Simulation summary

- MgPt5Ag2 in I4/mmm, (100) surface, 3.9 Å film: r2SCAN mean nearest-neighbor separation 2.682 Å, slab thickness between the outermost nuclei 2.726 Å, minimum nearest-neighbour distance 2.640 Å
- (11$\bar{2}$0) trigonal Au$_2$NiSb$_6$ surface in P$\bar{3}$1m, trigonal, 6.8 Å thick film: r2SCAN mean nearest-neighbor separation 2.575 Å, slab thickness between the outermost nuclei 5.890 Å, minimum nearest-neighbour distance 2.466 Å
- (111) cubic Co$_3$Cr surface in Pm$\bar{3}$m, cubic, 6.0 Å thick film: PBEsol (remark: doubtful) mean nearest-neighbor separation 2.404 Å, slab thickness between the outermost nuclei 3.947 Å, minimum nearest-neighbour distance 2.396 Å
- Hf3V2S10 in C2/m, sheet, 2 layers: r2SCAN+D3(BJ) mean nearest-neighbor separation 2.431 Å, thickness between the outermost atoms 8.900 Å, mean interlayer distance 5.804 Å
- (110) tetragonal Al$_2$Co$_3$Mo surface in P4/mmm, tetragonal, 9.7 Å thick film: PBEsol mean nearest-neighbor separation 2.425 Å, slab thickness between the outermost nuclei 8.122 Å, minimum nearest-neighbour distance 2.365 Å
- FeRh4Si2 in R-3m, (10-11) surface, 10.4 Å film: PBEsol mean nearest-neighbor separation 2.401 Å, slab thickness between the outermost nuclei 9.329 Å, minimum nearest-neighbour distance 2.348 Å
- (110) tetragonal Al$_2$RhRu$_2$Nb surface in P4mm, tetragonal, 4.3 Å thick film: r2SCAN mean nearest-neighbor separation 2.537 Å, slab thickness between the outermost nuclei 2.327 Å, minimum nearest-neighbour distance 2.533 Å
- (001) orthorhombic Al$_6$Fe$_5$ surface in Immm, orthorhombic, 5.9 Å thick film: PBEsol mean nearest-neighbor separation 2.415 Å, slab thickness between the outermost nuclei 4.151 Å, minimum nearest-neighbour distance 2.371 Å
- (100) tetragonal Ni$_2$HfB$_2$ surface in I4/mmm, tetragonal, 6.8 Å thick film: r2SCAN mean nearest-neighbor separation 2.027 Å, slab thickness between the outermost nuclei 5.055 Å, minimum nearest-neighbour distance 1.765 Å
- (110) tetragonal Mo$_2$Ta surface in P4/mmm, tetragonal, 6.7 Å thick film: r2SCAN mean nearest-neighbor separation 2.705 Å, slab thickness between the outermost nuclei 4.513 Å, minimum nearest-neighbour distance 2.638 Å
- (001) monoclinic W$_4$Ta$_2$Ti surface in C2/m, monoclinic, 7.1 Å thick film: r2SCAN mean nearest-neighbor separation 2.599 Å, slab thickness between the outermost nuclei 5.725 Å, minimum nearest-neighbour distance 2.542 Å
- (110) tetragonal PdCo$_3$Fe$_4$ surface in I4$_1$/amd, tetragonal, 6.1 Å thick film: PBEsol mean nearest-neighbor separation 2.389 Å, slab thickness between the outermost nuclei 4.232 Å, minimum nearest-neighbour distance 2.330 Å
- Pt7Ag2 in P-31m, (0001) surface, 13.8 Å film: r2SCAN mean nearest-neighbor separation 2.758 Å, slab thickness between the outermost nuclei 11.62 Å, minimum nearest-neighbour distance 2.720 Å
- (100) monoclinic Al$_3$Cu$_8$ surface in C2/m, monoclinic, 8.0 Å thick film: r2SCAN mean nearest-neighbor separation 2.502 Å, slab thickness between the outermost nuclei 7.234 Å, minimum nearest-neighbour distance 2.440 Å
- (001) orthorhombic In$_6$YLa$_5$ surface in Immm, orthorhombic, 8.2 Å thick film: r2SCAN mean nearest-neighbor separation 3.342 Å, slab thickness between the outermost nuclei 5.841 Å, minimum nearest-neighbour distance 3.285 Å
- monoclinic TaZr$_2$S$_6$ in C2/m, monoclinic, 2D sheet, 1 monolayer: r2SCAN+D3(BJ) mean nearest-neighbor separation 2.505 Å, thickness between the outermost atoms 2.993 Å, a-axis lattice constant 3.558 Å, lattice constant b 18.57 Å
- HT-TiPtGe in Pnma, (001) surface, 7.5 Å film: r2SCAN mean nearest-neighbor separation 2.555 Å, slab thickness between the outermost nuclei 6.217 Å, minimum nearest-neighbour distance 2.440 Å
- Ni5Ge in C2/m, (100) surface, 7.4 Å film: r2SCAN mean nearest-neighbor separation 2.390 Å, slab thickness between the outermost nuclei 5.954 Å, minimum nearest-neighbour distance 2.349 Å
- Ni2SnAs in Pmmn, (001) surface, 19.5 Å film: r2SCAN mean nearest-neighbor separation 2.423 Å, slab thickness between the outermost nuclei 18.33 Å, minimum nearest-neighbour distance 2.311 Å
- AgCoF4 in Cmmm, (010) surface, 14.5 Å film: HSE06 (remark: not the ground state) mean nearest-neighbor separation 1.986 Å, slab thickness between the outermost nuclei 13.89 Å, minimum nearest-neighbour distance 1.813 Å
- CaAg2Sn in Pmmn, (100) surface, 12.2 Å film: PBEsol mean nearest-neighbor separation 2.929 Å, slab thickness between the outermost nuclei 9.996 Å, minimum nearest-neighbour distance 2.825 Å
- Ag5Cu3 in I4mm, (100) surface, 3.9 Å film: r2SCAN mean nearest-neighbor separation 2.560 Å, slab thickness between the outermost nuclei 2.911 Å, minimum nearest-neighbour distance 2.377 Å
- (010) monoclinic AgRb$_2$Cl$_7$ surface in C2/m, monoclinic, 6.9 Å thick film: HSE06 mean nearest-neighbor separation 2.493 Å, slab thickness between the outermost nuclei 6.533 Å, minimum nearest-neighbour distance 2.280 Å
- (101) tetragonal CoBaGe surface in P4/nmm, tetragonal, 14.8 Å thick film: PBEsol mean nearest-neighbor separation 2.569 Å, slab thickness between the outermost nuclei 13.70 Å, minimum nearest-neighbour distance 2.257 Å
- VAl5 in P6322, (10-10) surface, 8.4 Å film: r2SCAN mean nearest-neighbor separation 2.688 Å, slab thickness between the outermost nuclei 6.989 Å, minimum nearest-neighbour distance 2.676 Å
- (010) monoclinic NbTaN surface in P2$_1$/m, monoclinic, 7.7 Å thick film: r2SCAN mean nearest-neighbor separation 2.093 Å, slab thickness between the outermost nuclei 6.152 Å, minimum nearest-neighbour distance 2.018 Å
- (11$\bar{2}$0) trigonal GaSiO$_3$ surface in P$\bar{3}$1m, trigonal, 9.4 Å thick film: HSE06 mean nearest-neighbor separation 1.756 Å, slab thickness between the outermost nuclei 8.755 Å, minimum nearest-neighbour distance 1.626 Å
- (100) orthorhombic Y$_3$GeC surface in Cmcm, orthorhombic, 5.5 Å thick film: r2SCAN mean nearest-neighbor separation 2.475 Å, slab thickness between the outermost nuclei 4.351 Å, minimum nearest-neighbour distance 2.320 Å
- (010) monoclinic AlCuSTe surface in Cc, monoclinic, 7.9 Å thick film: HSE06 mean nearest-neighbor separation 2.338 Å, slab thickness between the outermost nuclei 6.876 Å, minimum nearest-neighbour distance 2.252 Å
- (101) tetragonal W$_2$La$_3$N$_6$ surface in I4/mmm, tetragonal, 11.7 Å thick film: r2SCAN mean nearest-neighbor separation 2.114 Å, slab thickness between the outermost nuclei 11.35 Å, minimum nearest-neighbour distance 1.804 Å
- CaZn2AlSi in I-4m2, (100) surface, 4.0 Å film: r2SCAN mean nearest-neighbor separation 2.631 Å, slab thickness between the outermost nuclei 2.472 Å, minimum nearest-neighbour distance 2.508 Å
- Hf3Zr2CN4 in I4/mmm, (110) surface, 6.8 Å film: PBEsol mean nearest-neighbor separation 2.200 Å, slab thickness between the outermost nuclei 4.701 Å, minimum nearest-neighbour distance 2.114 Å